First-principles data

Within PBEsol ΔSCF on r²SCAN+rVV10 geometries, a surface Si atom (bonded to 3 Si, and to Cl of the adsorbate; 0.2 Å above the adsorbate-free surface's top heavy atom) beside reacted SiH2Cl2 (split into ClH2Si (on Si) and Cl (on Si)) on (2×2) adatom and rest-atom reconstruction of bare Si(111) (coverage 0.65 × 10¹⁴ cm⁻²) (remark: its lab check passed, but had no case like this; the real surface's full reconstruction is left out; other products may be lower) is found to have a core-level Si 2p3/2 binding energy (from the vacuum level of the adsorbate-free surface, calibrated to one measured line) of 105.15 eV and a core-level Si 2p3/2 binding-energy shift (relative to the substrate's own line) of 0.92 eV.

A Si atom (bonded to 4 F, and to O of the surface) of intact adsorbed SiF4 on fluorine-terminated m-HfO2(001) with a bridging F density of 7.6 nm⁻² (coverage 0.95 × 10¹⁴ cm⁻²) was studied in PBEsol ΔSCF on r²SCAN+rVV10 geometries (remark: its lab check passed, but had no case like this; one of several forms of this termination; the surface is metastable, as it has a lower form; at best metastable, as a reacted form is lower), where its core-level Si 2p3/2 binding energy (from the vacuum level of the adsorbate-free surface, calibrated to one measured line) equals 109.45 eV.

Within PBEsol ΔSCF on r²SCAN+rVV10 geometries, a surface Si atom (bonded to 3 Ge, and to Br of the adsorbate; 0.5 Å below the adsorbate-free surface's top heavy atom) beside reacted HBr (split into Br (on Si) and H (on Ge)) on clean, dimerized Si0.5Ge0.5(100) with p(2x2) dimer buckling (coverage 0.82 × 10¹⁴ cm⁻²) (remark: its lab check passed, but had no case like this; one random arrangement of the alloy; other products may be lower) is found to have a core-level Si 2p3/2 binding energy (from the vacuum level of the adsorbate-free surface, calibrated to one measured line) of 104.94 eV and a core-level Si 2p3/2 binding-energy shift (relative to the substrate's own line) of 0.65 eV.

A surface Si atom (bonded to 4 Ni and Si, and to F of the adsorbate; 0.1 Å above the adsorbate-free surface's top heavy atom; one of 2 alike) beside reacted TaF5 (split into F4Ta (on Si) and F (on Si)) on clean NiSi(010) (Pnma setting, b the shortest axis) (coverage 0.89 × 10¹⁴ cm⁻²) was studied in r²SCAN ΔSCF on r²SCAN+rVV10 geometries (remark: its lab check passed, but had no case like this; the thin slab distorts; the surface is metastable, as it has a lower form; other products may be lower), where its core-level Si 2p3/2 binding energy (from the Fermi level, calibrated to one measured line) equals 100.09 eV, its core-level Si 2p3/2 binding-energy shift (relative to the substrate's own line) equals 0.52 eV, its initial-state part of the Si 2p3/2 shift (relative to the substrate's own line) equals 0.23 eV and its final-state (screening) part of the Si 2p3/2 shift (relative to the substrate's own line) equals 0.29 eV.

A surface Si atom (bonded to 3 N, and to F of the adsorbate; 0.2 Å below the adsorbate-free surface's top heavy atom; one of 3 alike) beside reacted NF3 (split into N (on N) and 3 × F (on Si)) on clean β-Si3N4(0001) surface (coverage 0.67 × 10¹⁴ cm⁻²) was studied in r²SCAN ΔSCF on r²SCAN+rVV10 geometries (remark: its lab check passed, but had no case like this; the surface is metastable, as it has a lower form; other products may be lower), where its core-level Si 2p3/2 binding energy (from the vacuum level of the adsorbate-free surface, calibrated to one measured line) equals 107.35 eV, its core-level Si 2p3/2 binding-energy shift (relative to the substrate's own line) equals 0.54 eV, its initial-state part of the Si 2p3/2 shift (relative to the substrate's own line) equals 0.14 eV and its final-state (screening) part of the Si 2p3/2 shift (relative to the substrate's own line) equals 0.40 eV.

A Si atom (in F2Si; bonded to 2 F, and to C and Si of the surface) of reacted SiF2 (turned into CH3F2Si (with CH3 from the slab, on Si)) on silylated SiO2 (α-cristobalite, (101) face) with 2.4 –OSi(CH₃)₃ and 2.4 residual OH per nm² (coverage 0.61 × 10¹⁴ cm⁻²) was studied in PBEsol ΔSCF on r²SCAN+rVV10 geometries (remark: its lab check passed, but had no case like this; one of several forms of this termination; other products may be lower), where its core-level Si 2p3/2 binding energy (from the vacuum level of the adsorbate-free surface, calibrated to one measured line) equals 106.84 eV and its core-level Si 2p3/2 binding-energy shift (relative to the substrate's own line) equals -0.74 eV.

Within r²SCAN ΔSCF on r²SCAN+rVV10 geometries, a Si atom (in Br2Si; bonded to 2 Br, and to Co and Si of the surface) of reacted SiBr4 (split into Br2Si (on Co and Si) and 2 × Br (on Co and Si)) on CoSi2(111) (bare, Si-Co-Si termination) (coverage 0.91 × 10¹⁴ cm⁻²) (remark: its lab check passed, but had no case like this; other products may be lower) is found to have a core-level Si 2p3/2 binding energy (from the Fermi level, calibrated to one measured line) of 100.56 eV, a core-level Si 2p3/2 binding-energy shift (relative to the substrate's own line) of 1.17 eV, an initial-state part of the Si 2p3/2 shift (relative to the substrate's own line) of 1.23 eV and a final-state (screening) part of the Si 2p3/2 shift (relative to the substrate's own line) of -0.06 eV.